Relaxed structures from a DFT study of an O vacancy near the interface of amorphous Al2O3 on ZnO(11-20)

They can include metastable forms and reference structures, such as a clean host or a free molecule. Learned potentials proposed many of the starting structures, and made any amorphous part.

A periodic cell (Al50O138Zn64), relaxed in HSE06:
252
Lattice="11.2082 0 0 0 10.4233 0 0 0 24.4161" pbc="T T T"
Zn 7.53 2.707 0.265
O 3.947 7.173 0.515
O 9.656 1.748 0.579
Zn 3.838 5.163 0.613
O 7.539 10.047 0.63
Zn 9.536 10.214 0.592
O 1.861 4.639 0.747
O 7.547 4.605 0.746
O 3.775 2.093 0.838
Zn 1.849 2.63 0.787
O 9.468 7.29 0.824
Zn 1.989 7.926 0.781
Zn 7.629 7.935 0.82
Zn 3.747 0.082 0.942
Zn 9.31 5.249 0.911
O 2 9.821 0.868
O 6.716 2.049 2.221
Zn 10.326 2.513 2.272
O 4.738 4.66 2.286
Zn 6.644 5.244 2.287
Zn 4.829 7.821 2.264
O 4.903 9.815 2.348
Zn 6.774 0.098 2.39
O 1.025 1.982 2.389
Zn 4.883 2.686 2.39
O 10.389 4.525 2.369
O 1.101 7.19 2.432
O 6.702 7.257 2.396
Zn 10.459 7.835 2.424
O 10.322 9.795 2.375
Zn 0.99 10.413 2.385
Zn 1.018 5.232 2.465
O 9.449 1.915 3.929
O 3.899 1.982 3.944
Zn 7.611 2.637 3.863
O 7.583 4.598 3.929
O 3.904 7.213 3.903
Zn 2.019 2.582 3.984
O 2.017 4.566 4
Zn 3.87 5.23 3.956
Zn 9.444 5.203 3.99
O 9.451 7.189 3.992
Zn 2.036 7.841 4.022
Zn 7.629 7.998 3.978
O 2.027 9.813 3.992
Zn 9.259 10.344 3.96
Zn 3.901 10.42 3.962
Zn 6.815 10.344 5.377
O 6.721 1.915 5.499
Zn 10.412 2.551 5.531
Zn 6.694 5.224 5.546
Zn 4.845 7.809 5.543
O 4.903 9.787 5.53
O 10.383 9.777 5.536
O 1.084 1.958 5.601
Zn 4.863 2.578 5.559
O 10.418 4.542 5.573
O 4.828 4.569 5.553
Zn 1.074 5.178 5.624
O 1.089 7.164 5.62
O 6.72 7.206 5.56
Zn 10.425 7.795 5.595
Zn 1.05 10.402 5.588
Zn 7.65 2.539 7.124
O 7.634 4.528 7.137
O 7.641 9.758 7.103
Zn 3.93 10.383 7.143
O 3.921 1.943 7.168
O 9.525 1.927 7.187
Zn 2.046 2.56 7.213
O 2.035 4.544 7.222
Zn 9.508 5.141 7.22
Zn 3.9 5.172 7.185
O 9.513 7.128 7.212
O 3.919 7.157 7.166
Zn 2.045 7.78 7.231
Zn 7.651 7.781 7.201
O 2.045 9.762 7.178
Zn 9.511 10.369 7.212
O 6.751 1.909 8.773
Zn 10.475 2.515 8.805
Zn 4.886 2.553 8.774
O 4.84 4.537 8.805
O 10.455 4.498 8.831
Zn 6.715 5.147 8.755
O 6.732 7.13 8.839
Zn 10.472 7.742 8.812
Zn 4.861 7.764 8.791
O 4.858 9.74 8.756
O 10.458 9.723 8.829
Zn 6.735 10.348 8.755
Zn 1.115 10.369 8.813
O 1.151 1.93 8.86
Zn 1.114 5.129 8.866
O 1.137 7.118 8.866
O 7.664 4.484 10.325
O 7.694 9.678 10.34
O 9.588 1.826 10.438
O 3.989 1.931 10.398
Zn 7.726 2.5 10.368
Zn 3.915 5.133 10.435
O 3.96 7.116 10.422
O 9.56 7.067 10.419
O 2.049 9.71 10.397
Zn 3.907 10.367 10.362
Zn 2.115 2.533 10.483
O 2.042 4.529 10.492
Zn 9.541 5.07 10.49
Zn 2.09 7.744 10.464
Zn 7.694 7.711 10.456
Zn 9.574 10.252 10.536
O 4.929 9.728 11.923
O 6.798 1.83 12.041
Zn 10.628 2.362 12.017
Zn 6.806 5.076 12.006
Zn 6.82 10.221 12.048
O 1.305 1.785 12.144
Zn 4.887 2.487 12.073
O 10.524 4.341 12.078
O 4.897 4.512 12.09
Zn 10.462 7.609 12.082
Zn 4.875 7.733 12.065
Zn 1.202 10.233 12.143
Zn 1.157 5.085 12.226
O 6.735 7.063 12.234
O 1.221 7.151 12.236
O 10.521 9.594 12.202
O 8.013 4.12 13.13
O 9.223 6.5 13.201
O 8.071 9.253 13.179
O 2.668 9.402 13.211
O 9.303 1.528 13.421
O 3.728 1.598 13.378
Al 7.759 2.441 13.431
O 2.467 4.167 13.396
O 3.751 6.775 13.405
Al 4.155 10.316 13.503
Al 9.661 4.814 13.643
Al 4.003 5.02 13.598
Al 7.859 7.554 13.579
Al 2.288 7.752 13.583
Al 2.178 2.393 13.753
Al 9.585 9.938 13.902
O 0.21 5.542 14.348
O 0.57 2.868 14.362
O 5.526 9.981 14.471
O 11.087 0.259 14.613
Al 10.39 1.946 14.847
O 6.788 1.998 14.823
O 9.933 8.333 14.829
O 4.915 4.213 14.857
O 9.517 3.703 15.077
Al 11.139 7.065 15.149
O 1.353 8.118 15.086
Al 1.279 4.343 15.296
O 7.519 7.32 15.329
Al 6.782 0.267 15.387
O 8.545 10.38 15.517
O 2.407 0.37 15.735
O 2.741 5.549 15.702
Al 0.977 9.854 15.711
O 2.509 2.988 15.782
Al 6.147 3.216 15.953
Al 3.777 4.15 16.257
O 6.855 4.854 16.259
O 4.977 7.702 16.34
Al 8.97 7.811 16.271
Al 6.311 6.528 16.43
O 10.127 1.825 16.608
O 10.294 6.662 16.64
Al 9.969 3.582 16.779
Al 3.152 1.51 16.862
O 4.643 2.684 16.933
O 0.354 4.378 16.867
Al 3.439 6.738 16.982
O 6.333 0.072 17.073
Al 9.444 0.192 17.083
O 11.079 9.736 17.209
O 7.261 2.745 17.358
O 4.529 5.364 17.478
Al 5.019 9.127 17.622
O 1.724 6.816 17.725
O 8.697 8.792 17.683
O 3.933 0.071 17.85
Al 7.413 4.567 17.916
Al 0.178 5.913 17.977
O 7.195 6.577 18.007
O 9.181 4.428 18.142
Al 7.021 1.258 18.23
O 2.153 1.614 18.45
O 3.86 7.903 18.402
O 8.674 0.74 18.621
O 2.768 4.164 18.901
Al 7.578 8.084 18.871
Al 11.094 9.043 18.861
Al 4.495 4.493 19.041
Al 1.32 3.06 19.128
O 10.686 7.32 19.126
Al 2.343 7.662 19.141
O 6.133 9.098 19.143
Al 2.83 0.145 19.19
O 6.25 4.169 19.235
O 1.624 9.257 19.3
O 10.864 2.394 19.375
O 0.374 4.756 19.396
Al 9.962 3.956 19.734
O 6.289 1.472 19.92
Al 9.681 1.27 20.085
O 10.383 9.959 20.2
O 8.641 2.784 20.308
Al 5.722 10.255 20.442
Al 6.967 3.133 20.51
O 2.175 6.655 20.489
O 8.146 7.734 20.496
Al 9.795 6.968 20.639
Al 2.331 4.819 20.682
O 3.917 10.309 20.651
O 4.192 4.744 20.788
O 1.756 3.059 20.898
O 9.468 5.24 20.893
O 6.875 4.374 21.801
O 11.025 7.635 21.769
O 6.629 9.652 21.84
O 1.382 0.164 22.035
O 10.133 1.186 21.973
Al 10.872 9.945 21.961
Al 5.288 5.078 22.105
Al 1.603 7.113 22.139
Al 7.096 7.787 22.111
Al 1.647 1.967 22.213
O 5.459 6.838 22.155
Al 3.143 10.117 22.33
O 1.837 5.296 22.373
Al 8.648 4.947 22.482
O 2.939 8.281 22.53
O 3.304 1.573 22.715
O 8.471 6.787 22.776
O 8.793 3.324 23.119
Al 10.118 2.277 23.371
Al 4.578 7.926 23.406
O 10.157 9.232 23.438
O 0.675 2.738 23.51
O 4.63 4.164 23.498
Al 10.22 7.37 23.542
O 6.125 1.569 23.643
O 10.313 5.338 23.585
O 4.511 9.811 23.581
Al 6.353 10.16 23.618
Al 4.555 2.389 23.669
Al 0.852 5.132 23.778
O 6.392 8.253 23.803
O 0.878 7.017 23.909

A periodic cell (Al100O277Zn128, charge +2), relaxed in HSE06:
505
Lattice="11.2082 10.4233 0 -11.2082 10.4233 0 0 0 24.4161" pbc="T T T"
Zn 7.508 13.227 0.113
Zn -3.691 13.139 0.205
O -7.259 7.189 0.496
O 3.941 7.18 0.495
O 7.558 10.041 0.538
Zn 9.559 10.227 0.543
O -1.549 1.752 0.562
Zn 3.8 5.168 0.576
O -3.667 10.075 0.58
Zn -1.669 10.225 0.566
O -1.532 12.182 0.567
Zn 3.837 15.616 0.579
O -3.663 4.626 0.729
O 1.837 4.643 0.735
Zn 7.633 7.891 0.745
O -3.646 15.036 0.699
O 1.874 15.065 0.728
Zn 2.002 18.345 0.735
Zn 1.834 2.634 0.764
O -1.742 7.316 0.814
Zn 1.973 7.922 0.756
Zn -3.587 7.954 0.795
O -9.213 9.822 0.793
O 1.979 9.815 0.837
O -7.454 12.524 0.82
O 3.779 12.516 0.84
Zn 1.846 13.064 0.77
O -1.736 17.712 0.816
Zn -1.907 5.294 0.897
Zn -7.464 10.51 0.884
Zn 3.701 10.509 0.877
Zn -1.882 15.663 0.886
Zn 6.482 10.774 1.903
Zn -0.892 2.586 2.212
Zn -6.379 7.846 2.243
Zn 4.806 7.813 2.232
O -4.511 12.567 2.218
Zn -0.863 12.948 2.24
Zn -4.629 15.58 2.192
O 4.688 4.668 2.27
Zn -4.576 5.24 2.272
O -4.525 7.238 2.348
O 6.675 7.227 2.319
O -6.353 9.84 2.323
O -0.848 9.817 2.341
O 4.873 9.826 2.325
O 10.35 9.776 2.335
Zn -10.149 10.422 2.317
Zn -4.495 10.602 2.284
O 6.667 12.582 2.267
O -0.784 14.959 2.338
O 4.711 15.136 2.281
O 0.996 1.985 2.377
O -0.835 4.558 2.362
O 1.106 7.207 2.424
Zn -0.749 7.858 2.413
Zn 1.014 10.425 2.367
O 1.043 12.416 2.383
Zn -6.374 13.109 2.381
Zn 4.805 13.194 2.408
Zn 1.058 15.674 2.439
O 1.127 17.632 2.417
Zn -0.726 18.228 2.395
Zn 1.01 5.255 2.45
O -1.748 1.982 3.933
O -3.634 4.617 3.939
Zn 3.838 5.244 3.947
O 3.909 7.232 3.891
O -7.298 7.262 3.905
O -3.617 9.852 3.894
Zn -7.321 10.425 3.95
O -7.341 12.415 3.944
O -1.747 12.457 3.932
Zn -3.609 13.113 3.863
Zn 7.599 13.084 3.897
O -3.626 15.166 3.929
Zn 1.99 2.595 3.978
O 1.989 4.576 3.994
Zn -1.766 5.224 3.993
O -1.732 7.198 3.988
Zn 7.619 7.186 3.963
Zn -3.597 7.866 3.962
Zn 2.029 7.856 4.016
O -9.219 9.838 3.984
O 2.027 9.829 3.991
Zn 3.881 10.448 3.954
Zn -1.751 10.46 3.961
Zn 9.886 10.558 3.984
O 3.893 12.422 3.961
Zn 2.002 13.029 3.99
O 2.02 15.011 3.999
Zn -1.662 15.523 3.992
Zn 3.863 15.714 3.961
O -1.683 17.565 3.993
Zn 2.039 18.283 4.02
Zn -4.508 10.454 5.547
O 6.706 12.395 5.548
O -4.505 12.454 5.516
O 1.067 1.964 5.605
Zn -0.784 2.632 5.591
O -0.801 4.586 5.588
O 4.774 4.583 5.555
Zn -4.522 5.25 5.566
Zn 1.072 5.208 5.627
O -4.507 7.219 5.59
O 1.093 7.187 5.616
O 6.683 7.162 5.622
Zn -6.372 7.842 5.563
Zn -0.784 7.82 5.598
Zn 4.812 7.783 5.556
O -6.38 9.82 5.559
O -0.8 9.804 5.57
O 4.823 9.775 5.554
O 10.426 9.763 5.609
Zn 1.069 10.414 5.606
O 1.101 12.394 5.613
Zn -6.399 13.013 5.568
Zn -0.776 12.988 5.577
Zn 4.81 13.076 5.573
O -0.759 14.977 5.616
O 4.815 15.035 5.554
Zn -4.569 15.546 5.637
Zn 1.108 15.617 5.642
O 1.112 17.604 5.627
Zn -0.761 18.187 5.625
Zn -10.073 10.413 5.651
Zn 6.496 10.554 5.957
O -1.688 1.936 7.194
Zn 2.03 2.578 7.237
O -3.573 4.57 7.152
O 2.008 4.555 7.226
Zn -1.7 5.196 7.247
Zn 3.87 5.181 7.216
O -7.286 7.177 7.184
O -1.699 7.17 7.215
O 3.903 7.166 7.182
Zn 7.651 7.745 7.248
Zn -3.568 7.811 7.222
O 7.66 9.736 7.189
O -9.168 9.76 7.233
O -3.576 9.789 7.151
O 2.004 9.756 7.208
Zn -7.297 10.401 7.201
Zn -1.7 10.377 7.244
Zn 3.838 10.387 7.214
O -7.307 12.384 7.186
O -1.681 12.361 7.205
O 3.93 12.363 7.175
Zn -3.551 12.972 7.173
Zn 2.047 12.998 7.24
Zn 7.676 13.041 7.195
O -3.562 14.963 7.183
O 2.048 14.976 7.238
Zn 3.906 15.625 7.214
O -1.694 17.56 7.224
Zn 2.02 7.774 7.255
Zn 9.526 10.39 7.277
Zn -1.687 15.569 7.26
Zn 2.05 18.201 7.266
Zn -0.736 2.528 8.84
O -0.768 4.505 8.836
O 4.832 4.546 8.81
Zn -4.497 5.179 8.786
Zn -6.347 7.781 8.819
Zn -0.747 7.757 8.838
Zn 4.85 7.761 8.815
O 4.863 9.745 8.756
O -6.352 9.754 8.784
Zn -4.476 10.36 8.818
O -4.465 12.344 8.796
O 6.755 12.321 8.781
Zn -0.73 12.941 8.837
Zn -6.33 12.984 8.798
Zn 4.889 12.984 8.797
O 4.847 14.961 8.81
Zn -4.503 15.574 8.806
Zn -0.735 18.163 8.847
O 1.14 1.935 8.871
Zn 1.099 5.134 8.889
O 1.122 7.12 8.88
O 6.725 7.136 8.872
O -4.476 7.151 8.857
O -0.766 9.733 8.856
O 10.452 9.721 8.864
Zn 6.734 10.343 8.893
Zn -10.103 10.377 8.867
Zn 1.087 10.377 8.855
O 1.156 12.358 8.872
O -0.747 14.923 8.853
Zn 1.119 15.552 8.891
O 1.134 17.54 8.882
O -3.547 4.48 10.33
O -3.542 14.907 10.348
O -1.625 1.821 10.448
O -7.249 7.112 10.431
O -1.656 7.066 10.43
O 3.952 7.113 10.43
O -9.161 9.704 10.422
O -3.518 9.685 10.377
O 2.048 9.706 10.406
O 7.702 9.664 10.407
Zn -7.309 10.373 10.395
Zn 3.897 10.365 10.384
O 3.994 12.348 10.404
O -7.225 12.359 10.411
Zn -3.483 12.924 10.399
Zn 7.725 12.927 10.401
O -1.651 17.483 10.435
Zn 2.112 2.535 10.509
O 2.037 4.527 10.496
Zn -1.674 5.074 10.514
Zn 3.908 5.13 10.457
Zn -3.517 7.72 10.488
Zn 2.081 7.74 10.484
Zn 7.693 7.695 10.507
O -1.62 12.253 10.454
Zn 2.121 12.956 10.509
O 2.051 14.947 10.501
Zn -1.666 15.488 10.522
Zn 3.919 15.556 10.452
Zn 2.091 18.163 10.49
Zn 9.576 10.248 10.589
Zn -1.643 10.257 10.574
O -6.284 9.722 11.935
O 4.924 9.716 11.921
Zn -0.576 2.359 12.036
Zn -4.402 5.076 12.021
Zn -0.572 12.781 12.039
Zn -4.406 15.49 12.037
O -0.682 4.337 12.082
Zn -0.748 7.604 12.097
Zn -6.333 7.732 12.08
Zn 4.872 7.725 12.078
Zn -4.399 10.22 12.092
Zn 6.806 10.212 12.125
O 6.799 12.245 12.053
O -4.412 12.251 12.057
Zn -6.32 12.908 12.093
Zn 4.892 12.908 12.09
O -0.676 14.759 12.092
O -6.312 14.932 12.096
O 4.903 14.929 12.093
Zn -0.742 18.019 12.104
O 1.306 1.776 12.156
Zn 1.155 5.08 12.242
O -4.474 7.06 12.242
O 1.219 7.145 12.243
O -0.681 9.586 12.212
Zn -10.004 10.229 12.177
Zn 1.202 10.229 12.166
O 1.311 12.2 12.155
Zn 1.162 15.5 12.243
O 1.223 17.564 12.247
O -0.678 20.002 12.22
O 6.732 7.054 12.251
O -3.188 4.114 13.125
O -3.186 14.536 13.141
O -1.987 6.491 13.203
O -3.126 9.244 13.183
O 8.088 9.232 13.191
O -8.536 9.389 13.222
O 2.672 9.391 13.214
O -1.984 16.911 13.208
O 2.469 4.156 13.394
O 3.75 6.768 13.408
O -1.9 11.946 13.427
O 9.308 11.944 13.422
O -7.478 12.013 13.385
O 3.734 12.012 13.381
Al -3.443 12.859 13.445
Al 7.768 12.862 13.441
O 2.476 14.578 13.393
O 3.755 17.189 13.409
Al -7.055 10.308 13.522
Al 4.154 10.308 13.51
Al 3.999 5.013 13.608
Al -3.346 7.549 13.587
Al 7.862 7.54 13.596
Al 2.289 7.743 13.589
Al 4.006 15.435 13.602
Al 2.293 18.163 13.595
Al -1.544 4.81 13.651
Al -1.54 15.23 13.66
Al 2.184 2.383 13.777
Al 2.187 12.808 13.773
Al -1.616 9.93 13.912
Al 9.594 9.921 13.919
O 0.569 2.864 14.366
O 0.211 5.537 14.352
O 5.56 9.981 14.435
O 0.574 13.286 14.367
O 0.215 15.959 14.36
O -5.664 9.974 14.461
O -0.111 0.252 14.613
O -0.109 10.677 14.611
O -1.27 8.324 14.834
O -4.418 12.417 14.83
O 6.792 12.422 14.827
O -1.269 18.743 14.846
Al -0.816 1.937 14.851
Al -0.813 12.362 14.854
O -6.29 14.629 14.858
O 4.921 14.63 14.856
O -1.692 3.695 15.079
O 1.361 8.111 15.093
O -1.684 14.118 15.088
O 1.363 18.534 15.098
Al -0.062 7.06 15.158
Al -0.058 17.481 15.167
Al 1.279 4.336 15.299
O -3.689 7.321 15.332
O 7.519 7.31 15.339
Al 1.281 14.757 15.304
Al -4.416 10.686 15.387
Al 6.796 10.691 15.382
O -2.654 10.377 15.515
O 8.555 10.382 15.514
O 2.742 5.541 15.695
Al -10.217 9.851 15.711
Al 0.991 9.851 15.709
O -8.785 10.794 15.713
O 2.428 10.787 15.718
O 2.742 15.963 15.699
O 2.517 2.98 15.771
O 2.522 13.401 15.77
Al -5.056 13.638 15.956
Al 6.155 13.644 15.953
Al 3.779 4.148 16.257
O -4.345 4.857 16.251
O -6.234 7.703 16.326
O 4.975 7.704 16.323
Al -2.236 7.797 16.274
Al 3.782 14.572 16.255
O -4.348 15.273 16.256
Al -2.236 18.207 16.282
Al -4.902 6.526 16.426
Al 6.301 6.518 16.431
O -1.074 1.817 16.61
O -0.913 6.647 16.64
O -1.072 12.237 16.612
O -0.91 17.062 16.647
Al -1.238 3.573 16.781
Al -1.234 13.992 16.79
O 0.361 4.362 16.875
Al -8.047 11.929 16.853
Al 3.164 11.931 16.852
O -6.562 13.113 16.944
O 4.651 13.113 16.941
O 0.368 14.778 16.886
Al 3.438 6.739 16.969
Al 3.441 17.162 16.972
O -4.871 10.492 17.068
O 6.334 10.496 17.061
Al -1.757 10.606 17.081
Al 9.453 10.606 17.08
O -0.117 9.735 17.203
O -0.117 20.158 17.204
O -3.938 13.169 17.358
O 7.274 13.177 17.354
O 4.54 5.373 17.466
O 4.541 15.793 17.466
Al -6.187 9.123 17.609
Al 5.019 9.123 17.603
O 1.725 6.811 17.713
O -2.496 8.791 17.682
O 8.711 8.788 17.682
O 1.727 17.234 17.718
O -7.272 10.492 17.837
O 3.942 10.497 17.843
Al -3.784 4.581 17.907
Al -3.786 14.992 17.912
Al 0.182 5.906 17.974
O -4.004 6.582 17.996
Al 0.187 16.327 17.979
O -4.005 16.999 17.999
O -2.016 4.433 18.142
O -2.019 14.853 18.145
Al -4.183 11.68 18.221
Al 7.026 11.686 18.212
O -7.346 7.903 18.391
O 3.857 7.907 18.386
O -9.059 12.028 18.43
O 2.149 12.033 18.426
O -2.533 11.159 18.616
O 8.673 11.158 18.613
O 2.767 4.158 18.865
Al -3.627 8.089 18.86
Al 7.582 8.082 18.858
Al -0.112 9.043 18.851
O 2.77 14.585 18.873
Al -0.109 19.463 18.851
Al 4.495 4.481 19.02
Al 4.498 14.909 19.022
Al 1.321 3.051 19.099
O -0.512 7.319 19.116
Al 2.343 7.663 19.125
O -5.075 9.095 19.132
O 6.133 9.09 19.122
Al 1.32 13.481 19.098
O -0.514 17.74 19.117
Al 2.348 18.084 19.13
Al -8.378 10.563 19.173
Al 2.825 10.569 19.17
O -4.955 14.598 19.227
O 6.258 14.606 19.225
O -9.582 9.253 19.297
O 1.625 9.257 19.296
O -0.344 2.393 19.364
O 0.388 4.758 19.405
O -0.345 12.822 19.358
O 0.384 15.183 19.412
Al -1.239 3.955 19.728
Al -1.243 14.378 19.733
O -4.921 11.897 19.907
O 6.288 11.901 19.901
Al -1.526 11.696 20.068
Al 9.68 11.691 20.067
O -0.823 9.961 20.19
O 10.383 9.954 20.188
O -2.562 2.784 20.305
O -2.565 13.207 20.308
Al -5.489 10.257 20.42
Al 5.712 10.259 20.397
O 2.179 6.657 20.474
O -3.059 7.736 20.486
O 8.148 7.724 20.487
Al -4.242 13.553 20.493
Al 6.971 13.561 20.485
O 2.181 17.076 20.476
Al 2.31 4.819 20.647
Al -1.409 6.974 20.617
O -7.293 10.309 20.635
O 3.913 10.317 20.634
Al -1.406 17.385 20.616
Al 2.321 15.238 20.651
O 4.178 4.733 20.766
O 4.189 15.154 20.77
O 1.759 3.053 20.872
O -1.738 5.247 20.878
O 1.765 13.472 20.871
O -1.748 15.664 20.887
O -4.334 4.363 21.799
O -0.186 7.635 21.757
O 6.626 9.649 21.79
O -4.576 9.658 21.815
O -4.342 14.791 21.793
O -0.186 18.044 21.76
Al -0.333 9.951 21.944
Al -0.332 20.363 21.941
O -1.085 1.174 21.966
O -9.83 10.588 22.017
O 1.383 10.592 22.025
O -1.056 11.621 21.961
Al 5.274 5.073 22.076
O -5.748 6.838 22.135
O 5.449 6.833 22.127
Al 1.596 7.11 22.115
Al -4.11 7.792 22.088
Al 7.091 7.766 22.072
Al 5.286 15.503 22.079
Al 1.606 17.524 22.122
Al 1.648 1.966 22.187
Al 1.641 12.396 22.191
Al -8.07 10.115 22.304
Al 3.135 10.117 22.298
O 1.825 5.293 22.351
O 1.843 15.708 22.352
Al -2.556 4.965 22.457
O -8.275 8.279 22.519
O 2.932 8.283 22.515
Al -2.58 15.367 22.464
O -7.909 11.997 22.701
O 3.296 12 22.718
O -2.743 6.793 22.771
O -2.757 17.203 22.785
O -2.4 3.332 23.085
O -2.418 13.745 23.104
Al -1.081 2.276 23.348
Al -6.627 7.932 23.378
Al 4.565 7.92 23.371
O -1.049 9.241 23.421
Al -1.084 12.71 23.354
O -1.04 19.644 23.425
O 0.675 2.739 23.49
Al -0.992 7.384 23.522
O -6.695 9.817 23.549
Al 6.351 10.143 23.526
O 0.68 13.197 23.492
O -6.587 14.597 23.486
O 4.643 14.591 23.492
Al -0.978 17.778 23.52
O -0.907 5.343 23.577
O 4.511 9.815 23.551
Al -4.854 10.168 23.579
O -5.096 12.004 23.631
Al -6.667 12.822 23.649
O -0.896 15.757 23.569
O 6.116 11.986 23.67
Al 4.54 12.823 23.661
Al 0.853 15.523 23.748
Al 0.839 5.134 23.754
O -4.82 8.262 23.78
O 6.379 8.254 23.767
O 0.871 7.014 23.893
O 0.878 17.42 23.896
